Formula  Space group  System  Functional  Result
TaAg₂Al₂Ge (tantalum silver aluminum germanide)  I4/mmm  -  LDA  density of electronic states g(E) within roughly 0.4 eV on either side of the Fermi level 0.388 states/eV per atom
intermetallic UMn₄Al₈  I4/mmm  -  LDA  density of electronic states g(E) within roughly 0.4 eV on either side of the Fermi level 1.125 states/eV per atom; spin polarisation of the electronic states near the Fermi level 27.13 %; largest local spin magnetic moment μ_spin 1.268 μ_B
Ti₂V₂SSe₇  P3m1  on the lattice of Ti2Mo2SSe7  vdW-DF2  density of electronic states g(E) within roughly 0.4 eV on either side of the Fermi level 0.459 states/eV per atom; spin polarisation of the electronic states near the Fermi level -13.04 %; largest local spin magnetic moment μ_spin 1.137 μ_B
intermetallic Au₃Ag₂Zn  Cmmm  -1% uniaxial strain along [100]  r²SCAN  density of electronic states g(E) within roughly 0.4 eV on either side of the Fermi level 0.261 states/eV per atom; total energy per atom referenced to zero strain 0.119 meV per atom; uniaxial stress (tension positive) -0.206 GPa
La₆CuAuAl₆Si₄  P-62m  -  optPBE-vdW  density of electronic states g(E) within roughly 0.4 eV on either side of the Fermi level 0.476 states/eV per atom
Mn₂Au₅Si (manganese gold silicide)  Pbam  -  LDA  density of electronic states g(E) within roughly 0.4 eV on either side of the Fermi level 0.557 states/eV per atom; spin polarisation of the electronic states near the Fermi level -43.69 %; largest local spin magnetic moment μ_spin 4.079 μ_B
intermetallic IrNi₃Ti₆Al₂  P3m1  -  AM05  density of electronic states g(E) within roughly 0.4 eV on either side of the Fermi level 0.975 states/eV per atom; largest local spin magnetic moment μ_spin 0.010 μ_B
Mn6Al5Ge  Cmmm  -  SOGGA  density of electronic states g(E) within roughly 0.4 eV on either side of the Fermi level 0.920 states/eV per atom; spin polarisation of the electronic states near the Fermi level -72.54 %; largest local spin magnetic moment μ_spin 1.943 μ_B